orthorhombic Pb2ZrTiO6 (space group Amm2) / PBEsol / formation enthalpy: -2.44 eV per atom